Computed values

Q: What does MACE-MPA-0 (machine-learned potential) give for Nb4VN5 (Amm2)?
A: The formation energy is -1.00 eV per atom.

Q: What does SevenNet-l3i5+D3(BJ) (machine-learned potential) give for AgTaO3 (silver tantalate) (R-3c)?
A: The formation energy is -2.01 eV per atom.

Task: estimate the rSCAN result for D022 TaAl3 (I4/mmm).
Answer: formation energy -0.37 eV per atom
Experimentally, TaAl3 (I4/mmm) has a formation enthalpy of -95.3 kJ/mol (298 K, Knudsen effusion mass spectrometry).

Q: What does DFT (PBEsol) give for K2SnGeBr6 (R3)?
A: The formation energy is -1.24 eV per atom.

Task: estimate the r2SCAN meta-GGA result for Hf2Zr3TiN6 (P-62m).
Answer: formation energy -1.85 eV per atom

Q: What does r2SCAN meta-GGA give for Mg2Pb4S5Se (Pmm2)?
A: The formation energy is -0.94 eV per atom.

Task: estimate the DFT (PBEsol) result for BaSrZnSeO6 (F-43m).
Answer: formation energy -1.86 eV per atom

Task: estimate the SevenNet-0 (machine-learned potential) result for KMgBO3 (C2/c).
Answer: formation energy -2.42 eV per atom

Task: estimate the MACE-MPA-0 (machine-learned potential) result for V6NbMo (Amm2).
Answer: formation energy -0.01 eV per atom

Task: estimate the r2SCAN meta-GGA result for Mg6ZnO7 (I4/mmm).
Answer: formation energy -2.83 eV per atom

Task: estimate the r2SCAN meta-GGA result for In2GaAl2N5 (I-4m2).
Answer: formation energy -0.75 eV per atom

Q: What does DFT (PBEsol) give for NbVN2 (P-6)?
A: The formation energy is -1.29 eV per atom.

Q: What does MACE-MPA-0 (machine-learned potential) give for W2SiGe3 (C2)?
A: The formation energy is 0.03 eV per atom.

Q: What does mBEEF give for Pb3ZrTi2O9 (P4mm)?
A: The formation energy is -2.57 eV per atom.

Q: What does r2SCAN meta-GGA give for Li2AgBiI6 (R3)?
A: The formation energy is -0.95 eV per atom.

Task: estimate the HSE06 hybrid DFT result for In3AlP3Sb (R3m).
Answer: formation energy -0.33 eV per atom

Task: estimate the DFT-LDA result for Nb2PtAu (I4/mmm).
Answer: formation energy -0.40 eV per atom

Task: estimate the rMS-RPBEl result for Mg4SSeTe2 (R3m) (remark: doubtful: it includes the strain energy of another functional's geometry).
Answer: formation energy -1.08 eV per atom

Q: What does vdW-DF3-opt2 give for TiZrSb (I4mm)?
A: The formation energy is -0.47 eV per atom.

Q: What does r2SCAN meta-GGA give for Ga3AlSbAs3 (Pmm2)?
A: The formation energy is -0.40 eV per atom.

Q: What does HSE06 hybrid DFT give for Sc2SbTe (R3m) (remark: doubtful: it includes the strain energy of another functional's geometry)?
A: The formation energy is -1.18 eV per atom.

Task: estimate the DFT (PBEsol) result for CoNiAgCu (Pmm2).
Answer: formation energy 0.28 eV per atom

Q: What does HSE06 hybrid DFT give for TaCu2 (Immm)?
A: The formation energy is 0.19 eV per atom.

Task: estimate the r2SCAN meta-GGA result for Nb2Mo4IrPt (Pm).
Answer: formation energy -0.23 eV per atom

Q: What does r²SCAN+rVV10 give for CaMnC2O6 (R-3)?
A: The formation energy is -2.15 eV per atom.

Task: estimate the HSE06 hybrid DFT result for HfThBr8 (I-4m2).
Answer: formation energy -1.69 eV per atom

Q: What does r²SCAN+rVV10 give for SrMgTiPt2 (I-4m2) (remark: doubtful: it includes the strain energy of another functional's geometry)?
A: The formation energy is -0.80 eV per atom.

Q: What does HSE06 hybrid DFT give for MgHgGe2As4 (I-4)?
A: The formation energy is -0.20 eV per atom.

Task: estimate the r²SCAN+D3(BJ) result for GaAlSb2 (I-42d) (remark: doubtful: it includes the strain energy of another functional's geometry).
Answer: formation energy -0.23 eV per atom

Task: estimate the DFT (PBEsol) result for MgHg2S3 (Immm) (remark: doubtful).
Answer: formation energy -0.48 eV per atom

Task: estimate the r2SCAN meta-GGA result for TaIr2In (Fm-3m).
Answer: formation energy -0.28 eV per atom

Task: estimate the DFT-LDA result for ZrCoZn (Cmcm).
Answer: formation energy -0.44 eV per atom